VNbN2 (space group #25) / DFT-HSE06 / computed E_gap 0.00 eV
MgZr3Pt2AuAl2 (space group Amm2) / DFT-HSE06 / N(E) within ~0.2 eV of E_F 0.224 states/eV per atom
In4Al2NAs5 (space group #6) / mBEEF (remark: doubtful: it includes the strain energy of another functional's geometry) / ΔE_f -0.30 eV/atom
HgCd4SeTe4 (space group R3m), -0.75% biaxial strain in the (0001) plane / SevenNet-l3i5 (machine-learned potential) / lowest zone-center optical phonon frequency (negative if imaginary) 17.99 cm-1
Pd2AuCu (space group #123) / DFT-HSE06 (remark: doubtful: it includes the strain energy of another functional's geometry) / ΔE_f -0.16 eV/atom
ordered Ga0.5Al0.5BP2 (space group #6) / PBE0 / computed smallest valence-to-conduction band gap at the same k-point 1.989 eV
PdGe (space group P213) / rMS-RPBEl / computed E_gap 0.00 eV
Li2GaScO4 (space group #10) / DFT-HSE06 (remark: doubtful) / hole effective mass (harmonic mean over directions) 1.475 m₀